DFT results

G0W0@HSE06 run on AlO3V (space group R3c, #161), start: HSE06 finished: bandgap from single-shot GW on top of HSE06 = 3.61 eV, G0W0/HSE06 lowest spin-allowed direct bandgap = 3.61 eV, spin splitting of the conduction band edge (HSE06+G0W0) = 1.02 eV, energy separation between spin-up and spin-down valence band maxima from one-shot GW on HSE06 = 2.66 eV
DFT-r2SCAN run on Bi2Cs2Zr (010) (space group Ibam, #72) finished: surface energy γ = 0.12 J/m2
G0W0@r2SCAN run on N6WZr3 (space group Ia-3, #206) finished: theoretical difference between the direct and fundamental G0W0 band gaps without excitonic effects = 0.00 eV
r2SCAN+rVV10 run on As2STe2 (space group R-3m, #166) finished: density ρ = 5.66 g/cc, ΔE vs. competing phases = 31 meV/atom, cohesive energy per atom = 2.88 eV per atom